Computed values

BiSbSeSTe (P2/m, monoclinic) / DFT-LDA / formation energy referenced to the P2/m phases of BiSbSe2Te and BiSbS2Te -0.376 meV/atom